Computed values

Task: estimate the r2SCAN on HSE06 geometries result for the Ga–Mg complex (GaAl–MgAl) in corundum (Al$_2$O$_3$) (charge +1, spin 1, about C1 symmetry, nucleus: O with 3 Al at 1.86 to 2.04 Å, 6.17 Å from the atom with the most spin) (remark: in a test radical the isotropic part was over 25% off the all-electron value).
Answer: ¹⁷O Fermi contact term -36.0 MHz and electron–nuclear dipolar coupling constant T for ¹⁷O (A∥ = A$_{iso}$ + 2T) -43.9 MHz

Task: estimate the DFT-HSE06 result for the P–Ti complex (PSi–TiHf) in zircon-type HfSiO$_4$ (charge -2, spin 1/2, about C1 symmetry, nucleus: O with 1 P at 1.57 Å, 1 Hf at 2.10 Å and 1 Ti at 2.55 Å, 2.55 Å from the atom with the most spin).
Answer: ¹⁷O Fermi contact term -5.77 MHz, electron–nuclear dipolar coupling constant T for ¹⁷O (A∥ = A$_{iso}$ + 2T) -0.76 MHz, oxygen-17 quadrupole coupling constant (QCC) -5.49 MHz, asymmetry parameter η 0.41, Voronoi spin population of the atom 0.005 electrons and net s-electron spin within the atom's projector augmented-wave sphere 0.001 electrons

Q: What does DFT-HSE06 give for the Al–Ca complex (AlY–CaY) in cubic Y$_2$O$_3$ (charge 0, spin 1/2, on the Y site with 6 O at a mean 2.28 Å and the Y site with 6 O at a mean 2.28 Å, about C1 symmetry, nucleus: O with 4 Y at 2.23 to 2.35 Å, 2.81 Å from the atom with the most spin) (remark: a lower, rearranged state exists)?
A: The ¹⁷O Fermi contact term is -10.3 MHz, the electron–nuclear dipolar coupling constant T for ¹⁷O (A∥ = A$_{iso}$ + 2T) is -7.90 MHz, the oxygen-17 quadrupole coupling constant (QCC) is 0.87 MHz, the asymmetry parameter η is 0.25, the Voronoi spin population of the atom is 0.043 electrons and the net s-electron spin within the atom's projector augmented-wave sphere is 0.002 electrons.

Task: estimate the PBEsol on HSE06 geometries result for Sc on Hf's site next to a vacancy of O in HfZrO4 (space group Pc) (polar orthorhombic phase, Hf and Zr in alternate (001) planes, charge +2, spin 1/2, on the O site with 2 Hf and 1 Zr at a mean 2.11 Å, about C1 symmetry, nucleus: O with 1 Hf at 2.06 Å, 1 Sc at 2.10 Å and 1 Zr at 2.20 Å, 2.72 Å from the atom with the most spin).
Answer: ¹⁷O Fermi contact term -2.77 MHz, electron–nuclear dipolar coupling constant T for ¹⁷O (A∥ = A$_{iso}$ + 2T) -6.34 MHz and Voronoi spin population of the atom 0.039 electrons